Simulation summary

Q: What does transition-state theory on r²SCAN+rVV10 give for tricarbonyl(trimethylenemethane)ruthenium adsorbed on a full inhibitor layer of (dimethylamino)trimethylsilane (bound by SiMe3(NMe2) + H* → SiC3H9* + C2H7N; 3.1 per nm²), less one molecule per cell, on OH-covered m-HfO₂(1̄11) (terminal hydroxyls: 2.3 nm⁻², bridging hydroxyls: 2.3 nm⁻²) (1.31 nm² surface unit cell, gas-phase pressure of 10 Pa) (remark: not checked against measurements; the reference layer relaxed to a lower form; with estimated vibrations)?
A: The log10 of the equilibrium fractional coverage of the molecular (non-dissociated) precursor state at 250 °C, ignoring its reactions is -9.1.

Task: estimate the transition-state theory on r²SCAN+rVV10 result for tetrakis(dimethylamido)hafnium adsorbed on a full inhibitor layer of benzoic acid (bound by PhCOOH → C7H5O2* + ½ H2; 2.0 per nm²), less one molecule per cell, on clean (110) surface of tungsten (1.48 nm² surface unit cell, gas-phase pressure of 10 Pa) (remark: not checked against measurements; with estimated vibrations).
Answer: log10 of the equilibrium fractional coverage of the molecular (non-dissociated) precursor state at 250 °C, ignoring its reactions 0.0

Q: What does transition-state theory on optB88-vdW//r²SCAN+rVV10 give for dicarbonyl(cyclopentadienyl)(ethyl)ruthenium adsorbed on a full inhibitor layer of acetic acid (bound by AcOH + OH* → C2H3O2* + H2O; 3.4 per nm²) on a-SiO₂ with a surface OH coverage of 4.1 per nm² (1.45 nm² surface unit cell, gas-phase pressure of 10 Pa) (remark: not checked against measurements; one patch of a glass that a learned potential made; the slab has a lower form; with estimated vibrations)?
A: The log10 of the equilibrium fractional coverage of the molecular (non-dissociated) precursor state at 250 °C, ignoring its reactions is -5.7.

Q: What does transition-state theory on optB88-vdW//r²SCAN+rVV10 give for bis(acetylacetonato)dicarbonylruthenium adsorbed on a full inhibitor layer of bis(dimethylamino)dimethylsilane (bound by SiMe2(NMe2)2 → SiC4H12N* + C2H6N*; 1.1 per nm²), less one molecule per cell, on clean (100) surface of TiN (1.78 nm² surface unit cell, gas-phase pressure of 10 Pa) (remark: not checked against measurements; with estimated vibrations)?
A: The log10 of the equilibrium fractional coverage of the molecular (non-dissociated) precursor state at 250 °C, ignoring its reactions is 0.0.